## BaCu2As2 [P4/nmm]
AM05 results
mean atomic volume: 19.2 A^3/atom

## KAlSbH [R3m], -1% biaxial strain parallel to (0001)
vdW-DF3-opt1 results
mean atomic volume: 24.8 A^3/atom

## W3VC4 [Pmm2]
DFT (PBEsol) results
mean atomic volume: 10.0 A^3/atom

## BiO2 [C2/c], +1% uniaxial strain along [001]
DFT (PBEsol) results
calculated lowest direct bandgap: 1.379 eV
experiment: unstrained BiO2 (monoclinic, C2/c): optical gap = 2.0 eV (powder, UV-Vis diffuse reflectance)

## Ti$_6$InSi [P-6m2]
HISS results
DOS within ~0.2 eV of E$_F$: 0.430 states/eV per atom

## MnHg$_3$Se$_4$ [P-42m]
r²SCAN+rVV10 results
magnetic moment: 0.00 μ_B/atom

## AlB$_2$As$_3$ [I-4m2], at 7.5 GPa
DFT (r2SCAN) results
unit-cell edge length a: 3.485 Å
lattice parameter c: 15.40 Å
D$_{calc}$: 4.853 g/cm^3
mean nearest-neighbor separation: 2.126 Å
shortest Al–neighbor distance in the first coordination shell: 2.343 Å
maximum first-shell Al–neighbour separation r$_{max}$: 2.343 Å

## Sn$_2$V$_2$CGe$_3$ [Pmm2]
DFT (r2SCAN) results
remark: doubtful: it relaxed to a cell whose proportions differ from the given one's by over 8%
mean atomic volume: 21.7 A^3/atom

## CaZn2SO6 [R-3]
DFT (PBEsol) results
calculated lowest direct bandgap: 2.825 eV

## In$_2$SeS [Pmn2$_1$]
DFT (r2SCAN) results
mean atomic volume: 26.4 A^3/atom

## WHfNbO6 [P312], on the lattice of WHfTiO6
DFT (PBEsol) results
mean nearest-neighbor separation: 1.985 Å
avg. NN distance at the Nb site (6 neighbors): 2.038 Å

## V$_6$PdSi [Pm-3]
DFT (PBEsol) results
DOS within ~0.2 eV of E$_F$: 1.686 states/eV per atom
Voigt–Reuss–Hill shear modulus: 86.91 GPa
VRH Young's modulus: 229.4 GPa
second-order elastic constant C$_{11}$: 355.9 GPa
second-order elastic constant C$_{12}$: 140.9 GPa
second-order elastic constant C$_{44}$: 75.36 GPa